{"compound": "monoclinic Cs4PdPtTe4", "space_group": "C2/m", "method": "HSE06", "energy of mixing from Cs2PdTe2 and Cs2PtTe2 in the Immm structure [meV/atom]": 1.974}